GW (G0W0 from PBEsol) gives layered LiRhO2 a calculated band gap of 2.55 eV. HSE06@PBE gives lithium calcium germanate (space group #121) a calculated band gap of 6.11 eV.